First-principles data

Compound & Space group & System & Functional & Remark & Formation energy [eV] \\
\hline
Ba₄Ga₂O (barium gallium oxide) & P2₁/m & neutral Ga-site vacancy (V(Ga)) (7-fold site), 28-atom cell, from the pure elements & GGA-PBEsol & - & 1.21 \\
MgPd₃O₆ (magnesium palladium oxide) & Cmmm & neutral O-site vacancy (V(O)) (3-fold site), 40-atom cell, from the pure elements & MACE-MPA-0 (machine-learned potential) & - & 1.85 \\
TiNi₄Au intermetallic & F4̄3m & neutral H interstitial defect (Hᵢ), 24-atom cell, from the pure elements & HSE & doubtful: it includes the strain energy of another functional's geometry & 0.22 \\
Al₃Au₂Hf₂IrZr & Amm2 & neutral Hf-on-Al antisite defect (Hf(Al)) (site 2 of 2), 36-atom cell, from the pure elements & OFR2 & doubtful: it includes the strain energy of another functional's geometry & 1.02 \\
Ca₂Pd₃Sb₂ (calcium palladium antimonide) & C2/m & neutral Sb-on-Ca antisite defect (Sb(Ca)), 28-atom cell, from the pure elements & SevenNet-l3i5 (machine-learned potential) & - & 1.46 \\
VCr3 & Cmcm & neutral V vacancy, 32-atom cell, V-rich & SevenNet-l3i5 (machine-learned potential) & - & 2.96 \\
Cu₃FeSe₄ (copper iron selenide) & P4̄3m & neutral Se-site vacancy (V(Se)), 32-atom cell, from the pure elements & MACE-MPA-0 (machine-learned potential) & - & 1.62 \\
La₆Al₂O (lanthanum aluminum oxide) & Fm3̄m & neutral Al-site vacancy (V(Al)), 36-atom cell, from the pure elements & r²SCAN & doubtful & 2.68 \\
Zr5Ge3 & Fmmm & neutral H interstitial, 32-atom cell, Ge-rich & r²SCAN & - & -1.18 \\
La₉ScSn₂ intermetallic & P4/mmm & neutral H interstitial defect (Hᵢ), 24-atom cell, from the pure elements & TM & doubtful: it includes the strain energy of another functional's geometry & -0.93 \\
Al₃As₆Ga₄Sb & Cm & neutral As-on-Al antisite defect (As(Al)) (site 1 of 3), 56-atom cell, from the pure elements & LDA & doubtful: it includes the strain energy of another functional's geometry & 1.97 \\
AsBi₂La₆Te₃ & P1̄ & neutral Te-site vacancy (V(Te)) (site 2 of 2), 36-atom cell, from the pure elements & HSE & doubtful: it includes the strain energy of another functional's geometry & 4.33 \\
BaPdTe (barium palladium telluride) & P6₃/mmc & neutral Pd-site vacancy (V(Pd)), 24-atom cell, from the pure elements & PET-OMat-S (machine-learned potential) & - & 0.20 \\
MgHf₄S₈ (magnesium hafnium sulfide) & C2/m & neutral Hf-site vacancy (V(Hf)) (site 2 of 2), 26-atom cell, from the pure elements & AM05 & doubtful: it includes the strain energy of another functional's geometry & 3.63 \\
CsFeGaF₆ (cesium iron gallium fluoride) & P312 & neutral interstitial Ga (Gaᵢ), 27-atom cell, from the pure elements & HSE & doubtful: it includes the strain energy of another functional's geometry & 3.66 \\
ordered Ga₀.₇₅Al₀.₂₅As & P3m1 & neutral Al-on-Ga antisite defect (Al(Ga)) (site 3 of 6), 48-atom cell, from the pure elements & OFR2 & doubtful: it includes the strain energy of another functional's geometry & -0.32 \\
NaMnCl₃ (sodium manganese chloride) & R3̄ & neutral Cl-site vacancy (V(Cl)), 30-atom cell, from the pure elements & MACE-MPA-0 (machine-learned potential) & - & 2.84 \\
La₂AuZnSi₂ (lanthanum gold zinc silicide) & P6̄m2 & neutral La-site vacancy (V(La)), 24-atom cell, from the pure elements & WC & doubtful: it includes the strain energy of another functional's geometry & 4.27 \\
Al₆As₆GaP & R3m & neutral interstitial Al (Alᵢ), 42-atom cell, from the pure elements & PBEsol+D3(BJ) & doubtful: it includes the strain energy of another functional's geometry & 2.65 \\
ordered KPbAs₀.₅Sb₀.₅ & P3m1 & neutral interstitial Sb (Sbᵢ), 24-atom cell, from the pure elements & LAK & doubtful: it includes the strain energy of another functional's geometry & 2.33 \\
HfPt₆Cu intermetallic & P4/mmm & neutral Pt-on-Cu antisite defect (Pt(Cu)), 32-atom cell, from the pure elements & HSE & doubtful: it includes the strain energy of another functional's geometry & 0.62 \\
LuH2O2Cl & P21/m & neutral Cl vacancy, 24-atom cell, from the pure elements & WC & doubtful: it includes the strain energy of another functional's geometry & 4.90 \\
Hf₃Si (hafnium silicide) & I4/mmm & neutral Hf-site vacancy (V(Hf)) (site 2 of 2), 36-atom cell, Hf-rich & HSE & doubtful: it includes the strain energy of another functional's geometry & 1.34 \\
YScN2 & Pmmm & neutral Y vacancy (site 1 of 2), 24-atom cell, from the pure elements & LDA & doubtful: it includes the strain energy of another functional's geometry & 9.68 \\